formula; symmetry; system; method; remark; result
bare (0001) surface of α-Al₂O₃; -; "reaction WF5* → WF4* + F* (further dissociation; following WF6 → WF5* + F*; the grafted W is bonded to three O of the surface), in-plane supercell area 1.37 nm²"; ωB97M-V//r²SCAN+rVV10; "not checked against measurements; a lower path may exist; the starting surface has a lower form"; "activation barrier 0.08 eV; reverse barrier 0.49 eV; overall barrier (largest rise from any state to a later one) 0.08 eV"
reaction Rh(cod)(Cp)* → Rh(cyclo[CCH₂CH₂CHCHCH₂CH₂CH])(Cp)* + H* on Rh(100); -; cod: 1,5-cyclooctadiene; harmonic transition-state theory on r²SCAN+rVV10//rev-vdW-DF2; "the same calculation in rev-vdW-DF2 missed its lab check on barriers; an adsorbate's ring lies on the surface, and has nearly left its metal; only an estimate, as no saddle converged"; log10 of the backward rate constant in s⁻¹ (300 °C, per site at unit coverages) -13.6
HfO₂; Pca2₁; polar orthorhombic phase (b < c < a), tension in the [010] direction, other stresses zero; DFT-r2SCAN; -; "distance between the Hf-O neighbours that the load stretches most (at 0% tensile strain) 2.033 Å; distance between the Hf-O neighbours that the load stretches most (at 1% tensile strain) 2.041 Å; distance between the Hf-O neighbours that the load stretches most (at 2.5% tensile strain) 2.054 Å; distance between the Hf-O neighbours that the load stretches most (at 5% tensile strain) 2.080 Å; distance between the Hf-O neighbours that the load stretches most (at 7.5% tensile strain) 2.112 Å; distance between the Hf-O neighbours that the load stretches most (at 10% tensile strain) 2.155 Å"
clean TiN(100) surface; -; "surface N atom (bonded to 5 Ti, and to C of the adsorbate; level with the adsorbate-free surface's top heavy atom) beside intact adsorbed CF2, 0.86 nm⁻² coverage"; r²SCAN+rVV10; -; "shortest bond length N-Ti 2.19 Å; longest bond length N-Ti 2.29 Å; bond length N-C (to the adsorbate) 1.38 Å"
Si; -; Cl on a lattice site, charge 0, spin 1/2, about C1 symmetry, nucleus: Si with 3 Si at 2.30 to 2.31 Å, 4.35 Å from the atom with the most spin; DFT-HSE06; may be spin-contaminated; "net spin on the atom (in its Voronoi cell) 0.461 electrons; net s spin on the atom (in its PAW sphere) 0.023 electrons; net p spin on the atom (in its PAW sphere) 0.167 electrons; net d spin on the atom (in its PAW sphere) -0.001 electrons"
cubic In₂O₃; -; defect pair of the O self-interstitial and the O self-interstitial, charge -2, C1 symmetry, local vibrational mode: the 2nd highest of 5; DFT-r2SCAN; its lab check passed, but had no case like this; isotope shift of the harmonic wavenumber (¹⁸O in place of ¹⁶O at both of the defect's O) -4.9 cm-1
the reaction Ir(acac)(CO)2* → Ir(CO)2* + acac* on Ir(211) precovered with 2.2 Si per nm²; -; 1.82 nm² cell, acac: acetylacetonate; r²SCAN+rVV10//rev-vdW-DF2; "the same calculation in rev-vdW-DF2 missed its lab check on clean surfaces' barriers; the saddle has no imaginary mode on a rigid slab"; "activation barrier from the adsorbed reactant 0.73 eV; energy of the transition state relative to the gas-phase reactant -3.30 eV"
amorphous Ga-Zn oxide (Ga:Zn = 1:2); -; "O atom (bonded to 3 Ga and 1 Zn; 3.72 Å from the defect) at interstitial H (charge +1; as a hydroxyl; nearest metals Ga at 2.4 Å, Zn at 2.4 Å, Zn at 2.5 Å, Zn at 2.9 Å and Zn at 3.0 Å)"; LAK on r²SCAN geometries; "such values missed their lab check; a learned potential made the glass; includes a lasting rearrangement of the glass; the sign means little, as η is near 1"; quadrupole coupling C_Q of ¹⁷O -3.04 MHz
bare AlN(10-10); -; ordered monolayer of the amine C18H39N (R-NH2 → RNH2*, R = octadecyl), 2.59 molecules per nm², 2 per cell; BEEF-vdW on rev-vdW-DF2 geometries; "not checked against measurements; protons moved, so the layer isn't quite the equation's product"; reaction energy per molecule (from the uncoated surface and the gas, negative if favourable) -3.53 eV
initially bare Ru(10-10), after adsorbing 17.4 H per nm²; -; reaction 1/2 H2(g) → H(surface), 0.92 nm² cell; rev-vdW-DF2//r²SCAN+rVV10; "r2SCAN+rVV10 missed its lab check; r2SCAN+rVV10's magnetism here may be an artefact"; "mean reaction energy (from zero up to this coverage) -0.49 eV; mean reaction energy (from 13.1 per nm² up to this coverage) -0.33 eV"
subsurface O interstitial in Si/Ti-terminated C54-TiSi₂(131); -; axes a < b < c, the most weakly bound atom of an adsorbed layer of 9.5 O atoms/nm² (7 per cell), with the others left on the surface, most stable site 2.15 to 4.3 Å deep; BEEF-vdW on rescaled rev-vdW-DF2 geometries; the same calculation in rev-vdW-DF2 missed its lab check on pure metals; energy relative to O on the surface 2.31 eV
a bilayer of SnSSe (S-Sn-Se from the bottom) in AbC BaC stacking; -; sites lettered from the bottom, anions in capitals; rev-vdW-DF2; not checked against measurements; "valence band maximum relative to the vacuum above -6.018 eV; conduction band minimum relative to the vacuum above -5.317 eV"
tetragonal SrTiO₃; -; Co incorporated on the Ti sublattice, charge +1, spin 1, about C1 symmetry, nucleus: Co with 6 O at 1.75 to 1.99 Å, part of the defect and with the most spin; PBEsol on HSE06 geometries; "a lower, rearranged state exists; some of the distortion may be the host's own"; net spin on the atom (in its Voronoi cell) 1.210 electrons
4H-SiC; -; defect pair of S incorporated on the C sublattice and B incorporated on the Si sublattice, 4H polytype, charge +1, on the Si site with 4 C at 1.88 to 1.89 Å and the C site with 4 Si at 1.88 to 1.90 Å, atom: Si with 3 C at 1.84 Å and 1 S at 2.18 Å, 2.2 Å from the defect; PBEsol ΔSCF on r²SCAN geometries; "such values missed their lab check; the frozen core may make Si's shifts 10 to 20% too large"; "core-level Si 2p binding-energy shift (relative to the same site in the perfect crystal) 0.87 eV; core-level Si 2p binding-energy shift (relative to the mean over Si's sites in the perfect crystal) 0.85 eV"
gas-phase ion-pair formation e⁻ + Ru(NMe2)2 → Ru(NMe2)⁻ + NMe2⁺ (rearranged) + e⁻; -; -; B2GP-PLYP-D3(BJ)//ωB97X-D3(BJ); not checked against measurements; thermochemical threshold energy at 0 K 8.17 eV
α-quartz GeO2; P3121; F on O's site next to F on O's site, in its lowest form at each charge; DFT-HSE06; "the pair may not be bound; its two charges lie on unlike sites or axes; not checked against measurements"; "transition level above the valence band top at a hydrostatic volume change of -1.5% (+2/0) 3.148 eV; transition level above the valence band top at a hydrostatic volume change of +1.5% (+2/0) 3.123 eV; transition level above the valence band top at -2% biaxial strain in the (001) plane (+2/0) 3.179 eV; transition level above the valence band top at +2% biaxial strain in the (001) plane (+2/0) 3.080 eV; transition level above the valence band top at -1% strain under uniaxial stress along [100] in the most favourable orientation (+2/0) 3.142 eV; transition level above the valence band top at +1% strain under uniaxial stress along [100] in the most favourable orientation (+2/0) 3.128 eV"